Simulation summary

Compound; Space group; System; Theory; Surface energy [J/m2]
Pd5Au2Sb(100) surface; I4/mmm; 6.1 Å film; DFT-PBEsol; 1.49